rorisite (CaFCl)
functional: vdW-DF2
remark: without LO-TO splitting
maximum zone-center phonon frequency (no LO-TO splitting): 332 cm^-1